Calculated properties

According to binary-encounter-Bethe (BEB) theory on Hartree-Fock orbitals with an ωB97M-V threshold, gaseous AlCl2(StBu) (name: (tert-butanethiolato)dichloroaluminium) (remark: not checked against measurements) has an electron-impact ionization rate constant (Maxwellian EEDF, Te = 2 eV) of 4.3e-16 m³/s, an electron-impact ionization rate constant (Maxwellian EEDF, Te = 3 eV) of 3.9e-15 m³/s, an electron-impact ionization rate constant (Maxwellian EEDF, Te = 5 eV) of 2.7e-14 m³/s and an electron-impact ionization rate constant (Maxwellian EEDF, Te = 10 eV) of 1.5e-13 m³/s. At the binary-encounter-Bethe (BEB) theory on Hartree-Fock orbitals with an ωB97M-V threshold level, gaseous MoO2Et (name: ethyldioxomolybdenum) (remark: not checked against measurements; Hartree-Fock's electronic state may differ from DFT's) shows an electron-impact ionization rate constant (Maxwellian EEDF, Te = 2 eV) of 2.3e-16 m³/s, an electron-impact ionization rate constant (Maxwellian EEDF, Te = 3 eV) of 1.8e-15 m³/s, an electron-impact ionization rate constant (Maxwellian EEDF, Te = 5 eV) of 1.3e-14 m³/s and an electron-impact ionization rate constant (Maxwellian EEDF, Te = 10 eV) of 7.1e-14 m³/s. According to binary-encounter-Bethe (BEB) theory on Hartree-Fock orbitals with an ωB97M-V threshold, gaseous InH(OH2) (name: aquahydridoindium) (remark: not checked against measurements) has an electron-impact ionization rate constant (Maxwellian EEDF, Te = 2 eV) of 8.5e-16 m³/s, an electron-impact ionization rate constant (Maxwellian EEDF, Te = 3 eV) of 4.2e-15 m³/s, an electron-impact ionization rate constant (Maxwellian EEDF, Te = 5 eV) of 1.8e-14 m³/s and an electron-impact ionization rate constant (Maxwellian EEDF, Te = 10 eV) of 6.7e-14 m³/s. At the binary-encounter-Bethe (BEB) theory on Hartree-Fock orbitals with an ωB97M-V threshold level, gaseous FeOCl2 (name: dichlorooxoiron) (remark: not checked against measurements; its ionization threshold is unsure; Hartree-Fock's electronic state may differ from DFT's) shows an electron-impact ionization rate constant (Maxwellian EEDF, Te = 2 eV) of 1e-16 m³/s, an electron-impact ionization rate constant (Maxwellian EEDF, Te = 3 eV) of 1.2e-15 m³/s, an electron-impact ionization rate constant (Maxwellian EEDF, Te = 5 eV) of 9.7e-15 m³/s and an electron-impact ionization rate constant (Maxwellian EEDF, Te = 10 eV) of 5.8e-14 m³/s. According to binary-encounter-Bethe (BEB) theory on Hartree-Fock orbitals with an ωB97M-V threshold, gaseous C2H3 (name: vinyl radical) (remark: not checked against measurements) has an electron-impact ionization rate constant (Maxwellian EEDF, Te = 2 eV) of 2.1e-16 m³/s, an electron-impact ionization rate constant (Maxwellian EEDF, Te = 3 eV) of 1.4e-15 m³/s, an electron-impact ionization rate constant (Maxwellian EEDF, Te = 5 eV) of 8.1e-15 m³/s and an electron-impact ionization rate constant (Maxwellian EEDF, Te = 10 eV) of 3.8e-14 m³/s. At the binary-encounter-Bethe (BEB) theory on Hartree-Fock orbitals with an ωB97M-V threshold level, gaseous GeH2I (name: iodogermyl radical) (remark: not checked against measurements) shows an electron-impact ionization rate constant (Maxwellian EEDF, Te = 2 eV) of 5.7e-16 m³/s, an electron-impact ionization rate constant (Maxwellian EEDF, Te = 3 eV) of 3.9e-15 m³/s, an electron-impact ionization rate constant (Maxwellian EEDF, Te = 5 eV) of 2.1e-14 m³/s and an electron-impact ionization rate constant (Maxwellian EEDF, Te = 10 eV) of 9e-14 m³/s. According to binary-encounter-Bethe (BEB) theory on Hartree-Fock orbitals with an ωB97M-V threshold, gaseous SiCl3(OMe) (name: trichloro(methoxy)silane) (remark: not checked against measurements) has an electron-impact ionization rate constant (Maxwellian EEDF, Te = 2 eV) of 1.6e-16 m³/s, an electron-impact ionization rate constant (Maxwellian EEDF, Te = 3 eV) of 1.8e-15 m³/s, an electron-impact ionization rate constant (Maxwellian EEDF, Te = 5 eV) of 1.5e-14 m³/s and an electron-impact ionization rate constant (Maxwellian EEDF, Te = 10 eV) of 9.2e-14 m³/s. At the binary-encounter-Bethe (BEB) theory on Hartree-Fock orbitals with an ωB97M-V threshold level, gaseous SiH3(CH2Ph) (name: (benzyl)silane) (remark: not checked against measurements) shows an electron-impact ionization rate constant (Maxwellian EEDF, Te = 2 eV) of 6.4e-16 m³/s, an electron-impact ionization rate constant (Maxwellian EEDF, Te = 3 eV) of 4.5e-15 m³/s, an electron-impact ionization rate constant (Maxwellian EEDF, Te = 5 eV) of 2.7e-14 m³/s and an electron-impact ionization rate constant (Maxwellian EEDF, Te = 10 eV) of 1.4e-13 m³/s. At the binary-encounter-Bethe (BEB) theory on Hartree-Fock orbitals with an ωB97M-V threshold level, gaseous SiH2(OH)2 (name: dihydroxysilane) (remark: not checked against measurements) shows an electron-impact ionization rate constant (Maxwellian EEDF, Te = 2 eV) of 6.6e-17 m³/s, an electron-impact ionization rate constant (Maxwellian EEDF, Te = 3 eV) of 7.4e-16 m³/s, an electron-impact ionization rate constant (Maxwellian EEDF, Te = 5 eV) of 6.2e-15 m³/s and an electron-impact ionization rate constant (Maxwellian EEDF, Te = 10 eV) of 3.9e-14 m³/s. According to binary-encounter-Bethe (BEB) theory on Hartree-Fock orbitals with an ωB97M-V threshold, gaseous MoOCl(NEtMe) (name: chloro(ethylmethylamido)oxomolybdenum) (remark: not checked against measurements; its ionization threshold is unsure; Hartree-Fock's electronic state may differ from DFT's; a ground state's spin is unsure) has an electron-impact ionization rate constant (Maxwellian EEDF, Te = 2 eV) of 4e-16 m³/s, an electron-impact ionization rate constant (Maxwellian EEDF, Te = 3 eV) of 3.1e-15 m³/s, an electron-impact ionization rate constant (Maxwellian EEDF, Te = 5 eV) of 2.1e-14 m³/s and an electron-impact ionization rate constant (Maxwellian EEDF, Te = 10 eV) of 1.2e-13 m³/s. At the binary-encounter-Bethe (BEB) theory on Hartree-Fock orbitals with an ωB97M-V threshold level, gaseous InEt(hmds) (name: (bis(trimethylsilyl)amido)(ethyl)indium) (remark: not checked against measurements) shows an electron-impact ionization rate constant (Maxwellian EEDF, Te = 2 eV) of 1.2e-15 m³/s, an electron-impact ionization rate constant (Maxwellian EEDF, Te = 3 eV) of 7.6e-15 m³/s, an electron-impact ionization rate constant (Maxwellian EEDF, Te = 5 eV) of 4.6e-14 m³/s and an electron-impact ionization rate constant (Maxwellian EEDF, Te = 10 eV) of 2.4e-13 m³/s. At the binary-encounter-Bethe (BEB) theory on Hartree-Fock orbitals with an ωB97M-V threshold level, gaseous Mo(C6H6)(CO)2 (name: (benzene)dicarbonylmolybdenum) (remark: not checked against measurements; Hartree-Fock's electronic state may differ from DFT's) shows an electron-impact ionization rate constant (Maxwellian EEDF, Te = 2 eV) of 1.8e-15 m³/s, an electron-impact ionization rate constant (Maxwellian EEDF, Te = 3 eV) of 9.1e-15 m³/s, an electron-impact ionization rate constant (Maxwellian EEDF, Te = 5 eV) of 4.2e-14 m³/s and an electron-impact ionization rate constant (Maxwellian EEDF, Te = 10 eV) of 1.8e-13 m³/s. At the binary-encounter-Bethe (BEB) theory on Hartree-Fock orbitals with an ωB97M-V threshold level, gaseous SiF(NMe2) (name: (dimethylamido)fluorosilicon) (remark: not checked against measurements) shows an electron-impact ionization rate constant (Maxwellian EEDF, Te = 2 eV) of 3.1e-16 m³/s, an electron-impact ionization rate constant (Maxwellian EEDF, Te = 3 eV) of 2.3e-15 m³/s, an electron-impact ionization rate constant (Maxwellian EEDF, Te = 5 eV) of 1.4e-14 m³/s and an electron-impact ionization rate constant (Maxwellian EEDF, Te = 10 eV) of 7.3e-14 m³/s. At the binary-encounter-Bethe (BEB) theory on Hartree-Fock orbitals with an ωB97M-V threshold level, gaseous Zr(OMe)4 (name: tetramethoxozirconium) (remark: not checked against measurements; Hartree-Fock's electronic state may differ from DFT's) shows an electron-impact ionization rate constant (Maxwellian EEDF, Te = 2 eV) of 4.4e-16 m³/s, an electron-impact ionization rate constant (Maxwellian EEDF, Te = 3 eV) of 3.6e-15 m³/s, an electron-impact ionization rate constant (Maxwellian EEDF, Te = 5 eV) of 2.4e-14 m³/s and an electron-impact ionization rate constant (Maxwellian EEDF, Te = 10 eV) of 1.3e-13 m³/s. According to binary-encounter-Bethe (BEB) theory on Hartree-Fock orbitals with an ωB97M-V threshold, gaseous SnFCl (name: chlorofluorotin) (remark: not checked against measurements) has an electron-impact ionization rate constant (Maxwellian EEDF, Te = 2 eV) of 1.6e-16 m³/s, an electron-impact ionization rate constant (Maxwellian EEDF, Te = 3 eV) of 1.4e-15 m³/s, an electron-impact ionization rate constant (Maxwellian EEDF, Te = 5 eV) of 1e-14 m³/s and an electron-impact ionization rate constant (Maxwellian EEDF, Te = 10 eV) of 5.3e-14 m³/s. According to binary-encounter-Bethe (BEB) theory on Hartree-Fock orbitals with an ωB97M-V threshold, gaseous SO2I2 (name: diiododioxosulfur) (remark: not checked against measurements) has an electron-impact ionization rate constant (Maxwellian EEDF, Te = 2 eV) of 3.8e-16 m³/s, an electron-impact ionization rate constant (Maxwellian EEDF, Te = 3 eV) of 3.2e-15 m³/s, an electron-impact ionization rate constant (Maxwellian EEDF, Te = 5 eV) of 2.1e-14 m³/s and an electron-impact ionization rate constant (Maxwellian EEDF, Te = 10 eV) of 1e-13 m³/s. According to binary-encounter-Bethe (BEB) theory on Hartree-Fock orbitals with an ωB97M-V threshold, gaseous Al(SH)3 (name: tris(sulfanyl)aluminium) (remark: not checked against measurements) has an electron-impact ionization rate constant (Maxwellian EEDF, Te = 2 eV) of 4.8e-16 m³/s, an electron-impact ionization rate constant (Maxwellian EEDF, Te = 3 eV) of 3.9e-15 m³/s, an electron-impact ionization rate constant (Maxwellian EEDF, Te = 5 eV) of 2.4e-14 m³/s and an electron-impact ionization rate constant (Maxwellian EEDF, Te = 10 eV) of 1.2e-13 m³/s. At the binary-encounter-Bethe (BEB) theory on Hartree-Fock orbitals with an ωB97M-V threshold level, gaseous Al(OAc)2 (name: bis(acetato)aluminium) (remark: not checked against measurements) shows an electron-impact ionization rate constant (Maxwellian EEDF, Te = 2 eV) of 7.5e-16 m³/s, an electron-impact ionization rate constant (Maxwellian EEDF, Te = 3 eV) of 3.7e-15 m³/s, an electron-impact ionization rate constant (Maxwellian EEDF, Te = 5 eV) of 1.9e-14 m³/s and an electron-impact ionization rate constant (Maxwellian EEDF, Te = 10 eV) of 9.6e-14 m³/s. At the binary-encounter-Bethe (BEB) theory on Hartree-Fock orbitals with an ωB97M-V threshold level, gaseous In(allyl)Me2 (name: (allyl)dimethylindium) (remark: not checked against measurements) shows an electron-impact ionization rate constant (Maxwellian EEDF, Te = 2 eV) of 7.1e-16 m³/s, an electron-impact ionization rate constant (Maxwellian EEDF, Te = 3 eV) of 4.6e-15 m³/s, an electron-impact ionization rate constant (Maxwellian EEDF, Te = 5 eV) of 2.6e-14 m³/s and an electron-impact ionization rate constant (Maxwellian EEDF, Te = 10 eV) of 1.3e-13 m³/s. According to binary-encounter-Bethe (BEB) theory on Hartree-Fock orbitals with an ωB97M-V threshold, gaseous Sn(iPr) (name: isopropyltin) (remark: not checked against measurements) has an electron-impact ionization rate constant (Maxwellian EEDF, Te = 2 eV) of 1.6e-15 m³/s, an electron-impact ionization rate constant (Maxwellian EEDF, Te = 3 eV) of 7.4e-15 m³/s, an electron-impact ionization rate constant (Maxwellian EEDF, Te = 5 eV) of 3.1e-14 m³/s and an electron-impact ionization rate constant (Maxwellian EEDF, Te = 10 eV) of 1.2e-13 m³/s. According to binary-encounter-Bethe (BEB) theory on Hartree-Fock orbitals with an ωB97M-V threshold, gaseous TaMeCl3 (name: trichloro(methyl)tantalum) (remark: not checked against measurements; Hartree-Fock's electronic state may differ from DFT's) has an electron-impact ionization rate constant (Maxwellian EEDF, Te = 2 eV) of 4.4e-16 m³/s, an electron-impact ionization rate constant (Maxwellian EEDF, Te = 3 eV) of 3.2e-15 m³/s, an electron-impact ionization rate constant (Maxwellian EEDF, Te = 5 eV) of 2.1e-14 m³/s and an electron-impact ionization rate constant (Maxwellian EEDF, Te = 10 eV) of 1.1e-13 m³/s. At the binary-encounter-Bethe (BEB) theory on Hartree-Fock orbitals with an ωB97M-V threshold level, gaseous CO (name: carbon monoxide) (remark: not checked against measurements) shows an electron-impact ionization rate constant (Maxwellian EEDF, Te = 2 eV) of 8.4e-18 m³/s, an electron-impact ionization rate constant (Maxwellian EEDF, Te = 3 eV) of 1.4e-16 m³/s, an electron-impact ionization rate constant (Maxwellian EEDF, Te = 5 eV) of 1.5e-15 m³/s and an electron-impact ionization rate constant (Maxwellian EEDF, Te = 10 eV) of 1.2e-14 m³/s. At the binary-encounter-Bethe (BEB) theory on Hartree-Fock orbitals with an ωB97M-V threshold level, gaseous Mo(NtBu)2Me (name: bis(tert-butylimido)(methyl)molybdenum) (remark: not checked against measurements; Hartree-Fock's electronic state may differ from DFT's) shows an electron-impact ionization rate constant (Maxwellian EEDF, Te = 2 eV) of 9.3e-16 m³/s, an electron-impact ionization rate constant (Maxwellian EEDF, Te = 3 eV) of 6.5e-15 m³/s, an electron-impact ionization rate constant (Maxwellian EEDF, Te = 5 eV) of 4.1e-14 m³/s and an electron-impact ionization rate constant (Maxwellian EEDF, Te = 10 eV) of 2.1e-13 m³/s. At the binary-encounter-Bethe (BEB) theory on Hartree-Fock orbitals with an ωB97M-V threshold level, gaseous ZnCl2(OH2) (name: aquadichlorozinc) (remark: not checked against measurements) shows an electron-impact ionization rate constant (Maxwellian EEDF, Te = 2 eV) of 2.3e-16 m³/s, an electron-impact ionization rate constant (Maxwellian EEDF, Te = 3 eV) of 2.1e-15 m³/s, an electron-impact ionization rate constant (Maxwellian EEDF, Te = 5 eV) of 1.5e-14 m³/s and an electron-impact ionization rate constant (Maxwellian EEDF, Te = 10 eV) of 7.7e-14 m³/s.